Computed values

formula  case  functional  remark  VBM depth below the mean vacuum level of the two faces [eV]  average electron affinity (EA) of the top and bottom surfaces [eV]  computed E_gap (counting any surface states) [eV]
a free-standing (110) film of 8 cation layers cut from polar orthorhombic (Pca21) Hf0.5Zr0.5O2  polar axis c, Hf and Zr in alternate planes, with 1 × (O added as a peroxide) on each face per 37 Å² cell  one-shot HSE06 on r2SCAN+rVV10 orbitals and geometries  not checked against measurements; the k-mesh can miss a band edge  7.14  2.63  4.51